Computed values

We ran HSE06 on C24H22Cl6N6O4Zn [C2, #5] and found that its calculated minimum vertical gap between the valence and conduction bands is 5.22 eV and its calculated Eg^SOC is 5.21 eV.
When Na3NbBr7 [Cm, #8] is calculated with HSE06, the calculated minimum vertical gap between the valence and conduction bands is 1.64 eV.
When V7S8 [C2, #5] is calculated with HSE06, the calculated minimum vertical gap between the valence and conduction bands is 1.07 eV.
We ran HSE06 on RaEuHfZrO6 [F-43m] and found that its calculated minimum vertical gap between the valence and conduction bands is 2.81 eV and its calculated Eg^SOC is 2.47 eV.